r²SCAN+U run on Cu3Ni4ZrO12 (Im-3) finished: elastic constant (C44) = 74.5 GPa
r²SCAN+rVV10 with HSE06 band edges run on L-antimony(III) oxide fluoride, Cl substitutional on O, at the chemical potential limit most favorable to the defect (remark: further charges may be stable) finished: formation energy with Fermi level in mid gap = 1.58 eV
r2SCAN run on V6RuIr (Amm2), 193Ir Mössbauer resonance finished: quadrupole splitting (Ir) = -0.95 mm/s, field gradient Vzz (Ir) = -5.92 ×10²¹ V/m², field gradient's asymmetry (Ir) = 0.50
r²SCAN + spin-orbit coupling run on V3Mn5 (Cmmm) finished: magnetic anisotropy constant = 0.0026 MJ/m³, magnetic anisotropy energy = 0.0002 meV per magnetic atom
r2SCAN run on amorphous Zr63Al13B24 (remark: a learned potential made the glass; the density missed its lab check) finished: mean coordination by solid-angle shells = 11.543, mean bond length by solid-angle shells = 2.93 Å
r2SCAN run on CrMnFeGe (I-4m2) finished: quadrupole coupling size (Mn) = 16.9 MHz, highest NQR line (Mn) = 5.07 MHz, field gradient Vzz (Fe) = 7.15 ×10²¹ V/m², field gradient's asymmetry (Fe) = 0.00, field gradient Vzz (Ge) = 4.42 ×10²¹ V/m², field gradient's asymmetry (Ge) = 0.00
r²SCAN+rVV10 run on AuBi2As (R-3m) finished: field gradient Vzz (Au) = -5.15 ×10²¹ V/m², field gradient's asymmetry (Au) = 0.00, quadrupole coupling size (Au) = 68.1 MHz, highest NQR line (Au) = 34.1 MHz
r2SCAN run on Ni3RhIr2 (Fddd) finished: field gradient Vzz (Rh) = -0.42 ×10²¹ V/m², field gradient's asymmetry (Rh) = 0.16, field gradient Vzz (Ir) = -0.63 ×10²¹ V/m², field gradient's asymmetry (Ir) = 0.97, quadrupole coupling size (Ir) = 12.4 MHz, highest NQR line (Ir) = 7.10 MHz
HSE06 + spin-orbit coupling run on Ba5Ta2O9(O2) (C2/c), holes in the valence band finished: Seebeck coefficient at 600 K (doping 1e+18 per cm³) = 708 μV/K, Seebeck coefficient at 600 K (doping 1e+19 per cm³) = 509 μV/K, Seebeck coefficient at 600 K (doping 1e+20 per cm³) = 310 μV/K, Seebeck coefficient at 600 K (doping 1e+21 per cm³) = 106 μV/K
r²SCAN+rVV10 run on HgSnCl2 (R-3m) finished: field gradient Vzz (Hg) = 0.46 ×10²¹ V/m², field gradient's asymmetry (Hg) = 0.00, quadrupole coupling size (Hg) = 4.29 MHz, highest NQR line (Hg) = 2.14 MHz
r2SCAN run on CoPt2 (Cmcm) finished: permittivity at 633 nm (ε1) = -16, permittivity at 633 nm (ε2) = 31
r2SCAN run on SmBS3 (Pna21) finished: rms displacement at 298 K (S, a) = 0.109 Å, rms displacement at 298 K (S, b) = 0.114 Å, rms displacement at 298 K (S, c) = 0.095 Å
r²SCAN+rVV10 run on BaAuVTe3 (P21/m), 197Au Mössbauer resonance finished: quadrupole splitting (Au) = -1.70 mm/s, field gradient Vzz (Au) = -15.8 ×10²¹ V/m², field gradient's asymmetry (Au) = 0.31
GW (G0W0@r²SCAN) run on La2Si2O7 (lanthanum pyrosilicate) (P21/c) finished: calculated band gap = 7.2 eV
r²SCAN+U run on EuAu2Si2 (I4/mmm) finished: Curie Weiss temperature = -39 K; vs measured: Curie-Weiss temperature = -5 K
r2SCAN run on La8RuAu2 (C2/m) finished: field gradient Vzz (Au) = 16.3 ×10²¹ V/m², field gradient's asymmetry (Au) = 0.15